First-principles data

According to r²SCAN with HSE06 band edges, the point defect H_i in DyBi2O4I in P4/mmm (remark: further charges may be stable; 4f levels left out) has an ε(+/−) − Ev of 2.16 eV and an Ec − ε(+/−) of 0.01 eV. At the r²SCAN with HSE06 band edges level, the point defect O_i in Sr7Zr(BO3)6 in R-3 (remark: further charges may be stable) shows an ε(0/−) − Ev of 2.18 eV, an Ec − ε(0/−) of 3.68 eV, an ε(−/2−) − Ev of 2.68 eV and an Ec − ε(−/2−) of 3.18 eV. At the HSE06 level, the point defect W_Ba in tetragonal barium metatitanate (remark: By its imaginary polar vibration the perfect crystal would distort at 0 K, and these numbers are for the undistorted form) shows an ε(4+/3+) − Ev of 2.07 eV, an Ec − ε(4+/3+) of 1.29 eV, an ε(3+/2+) − Ev of 2.43 eV and an Ec − ε(3+/2+) of 0.92 eV. At the HSE06 level, Nb on Hf's site in Hf3O3N2 in Cm (site 2a at 0.05 0 0.68) shows an ε(+/0) − Ev of 3.00 eV, an Ec − ε(+/0) of 1.43 eV, an ε(0/−) − Ev of 3.43 eV, an Ec − ε(0/−) of 1.00 eV, an ε(−/3−) − Ev of 4.18 eV and an Ec − ε(−/3−) of 0.25 eV. According to DD-RSH-CAM, the point defect Vac_S in lanthanum copper oxysulfide in P4/nmm has an ε(2+/+) − Ev of 1.10 eV, an Ec − ε(2+/+) of 2.45 eV, an ε(+/0) − Ev of 1.13 eV, an Ec − ε(+/0) of 2.42 eV, an ε(0/−) − Ev of 3.09 eV and an Ec − ε(0/−) of 0.46 eV. At the HSE06 level, Nd on Ca's site in Ca2Ta2O7 in C2/m (remark: further charges may be stable; 4f levels left out) shows an ε(+/−) − Ev of 5.58 eV and an Ec − ε(+/−) of 0.67 eV. At the HSE06 level, the point defect N_Se in Ag2Al2Se3S in C2 (4c position, (x, y, z) = (0.25, 0.73, 0.72)) (remark: further charges may be stable) shows an ε(0/−) − Ev of 0.33 eV and an Ec − ε(0/−) of 2.17 eV. At the r²SCAN+rVV10 with HSE06 band edges level, the point defect Vac_As in Sr4As2O in I4/mmm (remark: further charges may be stable) shows an ε(3+/2+) − Ev of 0.05 eV, an Ec − ε(3+/2+) of 1.78 eV, an ε(2+/+) − Ev of 0.91 eV, an Ec − ε(2+/+) of 0.92 eV and an Ec − ε(+/0) of 0.01 eV. At the HSE06 level, the point defect Vac_Zn in ordered ZnSe0.5S0.5 in P-4m2 shows an ε(2+/0) − Ev of 0.27 eV, an Ec − ε(2+/0) of 2.49 eV, an ε(0/−) − Ev of 0.87 eV, an Ec − ε(0/−) of 1.88 eV, an ε(−/2−) − Ev of 1.05 eV and an Ec − ε(−/2−) of 1.71 eV. According to r²SCAN with HSE06 band edges, the point defect Li_Mg in Mg2GaPN4 in Pmn2_1 (remark: further charges may be stable) has an ε(0/−) − Ev of 1.00 eV and an Ec − ε(0/−) of 3.05 eV. According to r²SCAN with HSE06 band edges, Mg on Cu's site in 2H-CuInO2 in P63/mmc has an ε(+/0) − Ev of 1.58 eV and an Ec − ε(+/0) of 0.10 eV. According to r²SCAN+rVV10 with HSE06 band edges, the point defect Vac_K in KAuSe in Cmcm (remark: further charges may be stable) has an ε(0/−) − Ev of 0.07 eV and an Ec − ε(0/−) of 2.66 eV.